Formula & Space group & Method & Theoretical min. direct gap [eV] \\
\hline
RbAgI$_{2}$ & I$\bar{4}$m2 & r2SCAN+SOC & 2.531 \\